We ran r2SCAN with semicore states on an In atom (bonded to 6 O at 2.10 to 2.51 Å) in amorphous InGaZnO4 of low density (5.24 g/cm³) (defect-free, quenched sample 2) (remark: such values missed their lab check, which had only other elements; a learned potential made the glass) and found that its C_Q(¹¹⁵In) is 189 MHz.